Al-doped Si (Fd-3m, 7.7×10²⁰ cm⁻³, 1.56 at.% substitutional Al), periodic array of neutral dopants, at the undoped r2SCAN lattice, no spin-orbit coupling by TASK on r²SCAN geometries (remark: not checked against measurements) => energy of the VBM above the Fermi level for the undoped host at the same hole concentration, assuming rigid bands 0.290 eV, rigid-band DOS at EF of the host at the same p-type carrier concentration 4.2e+21 per eV per cm³
In-doped 4H-SiC (P6₃mc, 1.0×10²¹ cm⁻³, 2.08% of Si sites substituted), periodic array of neutral dopants, site beside 4 C (hexagonal), at the undoped r2SCAN lattice, site symmetry 3m, no spin-orbit coupling by TASK on r²SCAN geometries (remark: not checked against measurements; another form is close in energy, and other methods may prefer it) => energy of the VBM above the Fermi level for the undoped host at the same hole concentration, assuming rigid bands 0.168 eV, rigid-band DOS at EF of the host at the same p-type carrier concentration 9e+21 per eV per cm³